According to rev-vdW-DF2 on r2SCAN+rVV10 geometries, one Kr atom in low-density a-SiO2 (diffusion bottleneck of a single cell, in an Si8O8 ring, centered 2.36 Å from the closest atom of the guest-free glass, closest contact d(Kr–O) = 2.78 Å) (remark: not checked against measurements; the glass is a bond-switching model) has a permeation barrier (highest point on the lowest-barrier path through the glass, relative to the free gas) of 1.07 eV and an E_a for diffusion (highest transition state on the easiest route through the glass vs. the most stable site) of 1.30 eV.